Simulation summary

* Sc2CO [#166], -0.8% biaxial strain in the (0001) plane: DFT (PBEsol) electronic density of states near the Fermi level (within about 0.2 eV) 0.101 states/eV per atom, elastic strain energy 2.108 meV per atom, average in-plane stress (tensile positive) -3.324 GPa
* Mg3Co5O8 [#6]: SevenNet-0 (machine-learned potential) (remark: not the ground state; without LO-TO splitting) highest Γ-point phonon frequency 514 cm^-1